Within LDA, wurtzite beryllia (at 6 GPa) is found to have a computed band gap of 7.85 eV. Experiment gives BeO (P63mc) at ambient pressure a band gap of 10.5 eV (300 K, average over anisotropy).

NaSc₂BiO₆ [R3] (at 16 GPa) was studied in optPBE-vdW, where its computed band gap equals 1.87 eV.

Within PBEsol+U, LiCuGa2O4 [P-6m2] is found to have a hole mass (harmonic mean over directions) of 3.028 m_e.

Within HSE, Zr₄Mo₄Al₃Ga [Amm2] ((001) plane strained biaxially by -2.4%) is found to have a volume of 17.4 Å³ per atom.